Calculations on monoclinic GdBr₂Cl in C2/m, No. 12 with r²SCAN+rVV10 yield a magnetic moment of 0.0 Bohr magnetons per atom.

Calculations on monoclinic CuSi₂P₃ in Cc, No. 9 with r²SCAN+rVV10 yield a mass per unit volume of 3.32 g cm⁻³, a formation energy with respect to competing phases of -103 meV atom⁻¹ and an energy of cohesion of 4.34 eV per atom.